First-principles data

formula & symmetry & system & functional & remark & ¹⁷O HFC principal value A_ii (lowest in magnitude) [MHz] & intermediate-magnitude principal value of the ¹⁷O hyperfine tensor [MHz] & ¹⁷O HFC principal value A_ii (greatest in magnitude) [MHz] & A_iso^core(¹⁷O) [MHz] \\
\hline
monoclinic HfO2 & P21/c & As on Hf's site, charge 0, spin 1/2, about C1 symmetry, nucleus: O with 3 Hf at 2.13 to 2.23 Å and 1 As at 2.28 Å, 2.28 Å from the atom with the most spin & HSE06 & this charge is never the stable one & -21.3 & -21.5 & -83.3 & 17.1 \\
alpha-quartz SiO2 & P3221 & Se on O's site, charge +1, spin 1/2, about C1 symmetry, nucleus: O with 2 Si at 1.59 to 1.64 Å, 3.0 Å from the atom with the most spin & HSE06 & - & 2.13 & 2.33 & -9.19 & 2.92 \\
θ-Al2O3 & C2/m & vacancy of Al, charge +2, spin 3/2, on the Al site with 4 O at a mean 1.77 Å, about C1 symmetry, nucleus: O with 3 Al at 1.76 to 1.84 Å, 7.68 Å from the atom with the most spin & HSE06 & a lower, rearranged state exists; the state is in doubt; the ground state is unsure & -0.72 & -0.77 & -5.86 & 1.22 \\